Calculated properties

Crystal & Space group & experiment & Functional & ΔH$_f$ [eV per atom] \\
\hline
NaPd3H2 & Cmmm & - & r2SCAN & 0.02 \\
BaInGeH & P3m1 & - & r2SCAN+rVV10 & -0.59 \\
CsSb$_2$I$_5$Cl$_2$ & Fmm2 & - & r2SCAN+rVV10 & -0.80 \\
NaSn$_2$As$_2$ & R$\bar{3}$m & - & r2SCAN & -0.31 \\
NaGaTe2 & I-42d & - & r2SCAN & -0.72 \\
Mg7Hg4 & Ibam & - & r2SCAN & -0.16 \\
LiTl$_2$LaCl$_6$ & Fm$\bar{3}$m & - & r2SCAN+rVV10 & -1.98 \\
zinc iodide (ZnI$_2$) & C222 & ZnI2 (I41/acd): formation enthalpy = -208 kJ/mol (298 K) & r2SCAN+rVV10 & -0.67 \\
orthorhombic lead bromide & - & formation enthalpy = -278.7 kJ/mol (orthorhombic, 298 K) & HSE06+D3 & -0.99 \\
BiRhTe & P2$_1$3 & - & r2SCAN & -0.42 \\
ordered InSe$_{0.5}$S$_{0.5}$ & R$\bar{3}$m & - & PBE & -0.42 \\
wurtzite-stannite copper zinc silicon selenide & - & - & r2SCAN & -0.49 \\
TlHS & I4/m & - & HSE06 & -0.25 \\
Hf$_2$NH$_2$ & P$\bar{3}$m1 & - & r2SCAN+rVV10 & -1.12 \\
Zr$_6$RhBi$_2$ & P$\bar{6}$2m & - & r2SCAN & -0.52 \\
RbTlTiO3 & Cmcm & - & r2SCAN & -2.33 \\
ordered Ba$_{0.25}$Sr$_{0.75}$Cu$_2$O$_4$ & Cmmm & - & r2SCAN & -1.44 \\
PdP4S5 & P21/m & - & r2SCAN+rVV10 & -0.20 \\
CsBrCl4 & P21/c & - & r2SCAN+rVV10 & -0.91 \\
Mg$_2$B & Pnma & - & PBEsol & 0.39 \\
Ca$_2$Tl$_5$Bi & I4/mmm & - & r2SCAN & -0.34 \\
LiGe2As3 & Cc & - & HSE06 & -0.19 \\
ThTeO$_5$ & Immm & - & r2SCAN & -2.32 \\
YNiSi$_2$ & Cmcm & - & PBEsol & -0.87 \\
Li6Ca2CdO6 & R-3 & - & r2SCAN & -2.20 \\
RbUO$_3$Cl & C2/m & - & r2SCAN & -2.91 \\
Li$_2$BC & R3m & - & PBE & -0.28 \\
GeNb$_3$S$_6$ & P6$_3$/mcm & - & r2SCAN+rVV10 & -1.14 \\
SO2 & Aea2 & - & rev-vdW-DF2 & -1.08 \\
SrMo$_2$N$_2$ & R$\bar{3}$m & - & PBEsol & -0.51 \\
LaCoSi2 & Cmcm & - & PBEsol & -0.79 \\
NaSn$_2$N$_3$ & Cmc2$_1$ & - & r2SCAN+rVV10 & -0.10 \\